DFT results

We ran MACE-MPA-0+D3(BJ) (machine-learned potential) on the (101) facet of Mg4SiGe in No. 123 (t_film = 7.2 Å) and found that its specific surface energy is 0.92 J/m2.

We ran PBEsol on an In dopant on an Ir site in Ir2Pd in No. 139 (-0.8% biaxial strain in the (001) plane, 1/18 doping) and found that its density of electronic states g(E) within roughly 0.4 eV on either side of the Fermi level is 1.135 states/eV per atom.

When a sheet of MnSSe in P2/m (1 layer) is calculated with LDA, the density of electronic states g(E) within roughly 0.2 eV on either side of the Fermi level is 0.466 states/eV per atom, the electron spin polarization in an energy window around EF is -41.97 % and the largest local magnetic moment (spin contribution) is 2.593 μ_B.

We ran r²SCAN on the (001) facet of face-centered cubic silver (t_film = 12.2 Å) and found that its density of electronic states g(E) within roughly 0.2 eV on either side of the Fermi level is 0.255 states/eV per atom.

We ran LDA on CaBe2Ge2 in No. 129 and found that its density of electronic states g(E) within roughly 0.4 eV on either side of the Fermi level is 0.135 states/eV per atom.

We ran PBEsol on ZrTiSi4 in Amm2 and found that its unit cell dimension a is 3.608 Å, its b lattice parameter is 3.594 Å, its c-axis lattice parameter is 14.01 Å, its density is 4.596 g/cm^3, its mean nearest-neighbour distance is 2.528 Å and its closest atom–atom distance is 2.401 Å.

When the (001) surface of SiSn in Pmma (6.1 Å film, hydrogen-capped) is calculated with r²SCAN, the centre-to-centre vertical distance between the film's highest and lowest atoms other than hydrogen is 4.222 Å and the minimum interatomic distance excluding H atoms is 2.444 Å.

We ran SevenNet-l3i5 (machine-learned potential) on KLaTi2O6 in No. 225 and found that its VRH shear modulus G is 96.60 GPa, its Young's modulus (Voigt–Reuss–Hill average) is 244.0 GPa, its second-order elastic constant C11 is 306.0 GPa, its second-order elastic constant C12 is 104.1 GPa, its second-order elastic constant C44 is 93.82 GPa and its Voigt-Reuss-Hill Poisson ratio ν_VRH is 0.263.

We ran PBE on the (010) surface of Ga2Al3 in C2/m (5.9 Å film) (remark: doubtful) and found that its density of electronic states g(E) within roughly 0.2 eV on either side of the Fermi level is 0.372 states/eV per atom.

We ran r2SCAN+D4 on a neutral vacancy on the O sublattice (site 1 of 6) in MgCd2Zn3O6 in No. 8 (36-atom simulation cell) and found that its calculated maximum bandgap in the neighbourhood of the Fermi energy is 1.847 eV and its calculated gap between the highest occupied and lowest unoccupied levels is 1.847 eV.

When Mg3Sn in No. 194 is calculated with LDA, the unit cell dimension a is 6.196 Å, the c-axis lattice parameter is 5.130 Å, the density is 3.732 g/cm^3, the mean nearest-neighbour distance is 3.090 Å and the closest atom–atom distance is 3.087 Å.

When a (001) film of FeB (about 8 Å thick, with Co for the outermost Fe) is calculated with revPBE, the net spin moment is 0.67 μB per atom.

We ran PBE+D3(BJ) on the (110) surface of β-brass (CuZn) in Pm-3m (6.2 Å film) and found that its electron work function is 4.55 eV.

When a freestanding sheet of GeTiO3 in No. 148 (1L) is calculated with LDA, the EA is 4.18 eV.

When a sheet of W4SSe7 in Cm (2 layers) is calculated with LDA (remark: doubtful), the EA is 3.91 eV.

When the (010) facet of SnGeO4 in No. 65 (t_film = 10.0 Å) is calculated with SCAN, the VBM depth below vacuum is 7.53 eV.

We ran PBE on a neutral vacancy on the N sublattice in Zr2CN in No. 166 (28-atom simulation cell) and found that its density of electronic states g(E) within roughly 0.4 eV on either side of the Fermi level is 0.238 states/eV per atom.

When a Sb dopant on a Se site (site 1 of 3) in SnPt2Se6 in No. 164 (1/24 substitution) is calculated with PET-OMat-S (machine-learned potential) (remark: doubtful: it includes the strain energy of another functional's geometry), the substitution energy is 0.39 eV.

When a neutral Na antisite on the Li site in NaLiAl2O4 in No. 12 (32-atom simulation cell) is calculated with PBE, the calculated maximum bandgap in the neighbourhood of the Fermi energy is 5.623 eV and the calculated gap between the highest occupied and lowest unoccupied levels is 5.623 eV.

We ran PBE on a Se dopant on a S site in a sheet of gallium(II) sulfide (1/18 substitution) and found that its VBM depth below vacuum is 6.25 eV.

We ran PBE on the (001) facet of C49 zirconium disilicide (t_film = 7.4 Å) and found that its electron work function is 4.29 eV. When ZrSi2 (Cmcm) is measured, the work function is 3.9 eV.

When a neutral vacancy on the Ni sublattice in HfCoNiSi2 in No. 119 (25-atom simulation cell) is calculated with PBEsol (remark: doubtful), the net spin magnetic moment per cell is 0.000 μ_B.

When ZrGe2Si3N8 in No. 6 is calculated with PBEsol, the Ge–neighbour distance averaged over the 4 closest atoms is 1.853 Å and the Zr–neighbour distance averaged over the 4 closest atoms is 2.007 Å.

When a freestanding sheet of ε-indium monoselenide (3 monolayers) is calculated with PBE+D3(BJ), the VBM depth below vacuum is 5.49 eV.

When the (10-10) facet of hexagonal palladium silicide (t_film = 16.8 Å) is calculated with PBEsol, the mean nearest-neighbour distance is 2.427 Å, the film thickness t from the outermost nuclear positions is 15.23 Å and the closest atom–atom distance is 2.351 Å.

We ran revPBE+D3 on the (010) facet of InGaAl2Sb4 in No. 8 (t_film = 11.0 Å) and found that its calculated energy gap is 0.60 eV.

When Nb2CN in No. 123 is calculated with rev-vdW-DF2, the density of electronic states g(E) within roughly 0.4 eV on either side of the Fermi level is 0.428 states/eV per atom.

We ran revPBE on Sn2GeSeTe2 in No. 156 and found that its calculated energy gap is 0.20 eV.

We ran PBEsol on the (001) facet of rutile-type rhodium dioxide (t_film = 7.7 Å) and found that its electron work function is 5.45 eV.

When Na2LaLuO4 in No. 119 is calculated with PBE, the ΔHf is -2.73 eV per atom.

We ran PBE0@PBE on the (001) facet of GeSiO4 in No. 4 (t_film = 7.0 Å) and found that its EA is 4.22 eV.

We ran LDA on a freestanding sheet of SnGe2S3Se3 in No. 157 (1L) (remark: doubtful) and found that its EA is 5.70 eV.